Within DFT-LDA, tetragonal aluminium thiophosphate (AlPS$_{4}$) (space group P$\bar{4}$2c, tetragonal) (+0.8% (001) biaxial strain) is found to have a theoretical min. direct gap of 2.625 eV.

Within DFT (PBEsol), orthorhombic Hf$_{3}$SiO$_{8}$ (space group Cmmm, orthorhombic) (remark: doubtful) is found to have a lattice parameter a of 6.576 angstrom, a lattice constant b of 6.591 angstrom, a unit cell dimension c of 6.169 angstrom and an average distance from the Hf site to its 6 nearest neighbors of 2.069 angstrom.

monoclinic GaIn$_{7}$As$_{8}$ (space group Pm, monoclinic) (-1.5% (001) biaxial strain) was studied in DFT-LDA, where its theoretical VBM–CBM gap equals 0.0 eV.

Within DFT (PBE), tetragonal SnC$_{3}$ (space group P$\bar{4}$m2, tetragonal) (+1.6% [001] uniaxial strain) is found to have a mean strain normal to the load axis of -0.402 %.

Within DFT-LDA, tetragonal SnSi$_{2}$Ge$_{3}$ (space group I$\bar{4}$m2, tetragonal) (+2% (001) biaxial strain) (remark: without LO-TO splitting) is found to have a highest optical phonon frequency at Γ of 383 1/cm.

Experiment gives Fe2O3 (α (hematite), R-3c) a density of 5.26 g/cm³. Within DFT (PBEsol), rhombohedral iron sesquioxide (Fe$_{2}$O$_{3}$) (space group R$\bar{3}$c, rhombohedral) is found to have a lattice parameter a of 4.700 angstrom, a unit cell dimension c of 13.21 angstrom, a density of 6.295 g/cm^3 and a ⟨d$_{NN}$⟩ of 1.869 angstrom.

Within PBE+D3(BJ), monoclinic GeSi$_{5}$C$_{5}$Sn (space group Pm, monoclinic) (+2% (001) biaxial strain) is found to have a volume of 13 Å³/atom.

GeSiO4 (space group C2) (+1.5% biaxial strain in the (001) plane) was studied in HSE06@PBE, where its theoretical min. direct gap equals 6.069 eV.

Within DFT (PBEsol), orthorhombic Al$_{2}$Ga$_{4}$P$_{5}$As (space group Pmm2, orthorhombic) (-1.5% [010] uniaxial strain) is found to have a volume of 20 Å³/atom.

Within HSE03, a 2D slab of SnSSe (at the lattice parameters of TiSSe) is found to have a theoretical min. direct gap of 1.833 eV.

trigonal Al$_{4}$Se$_{3}$S (space group P3m1, trigonal) was studied in DFT-LDA, where its volume equals 23 Å³/atom.

Within DFT (PBEsol), hexagonal MoZrN$_{2}$ (space group P$\bar{6}$m2, hexagonal) (under 7.5 GPa) is found to have a lattice parameter a of 2.955 angstrom, a unit cell dimension c of 5.522 angstrom, a density of 8.561 g/cm^3, a ⟨d$_{NN}$⟩ of 2.161 angstrom, a shortest Mo–neighbor distance in the first coordination shell of 2.126 angstrom and a longest Mo–X distance (X = first-shell neighbor) of 2.126 angstrom.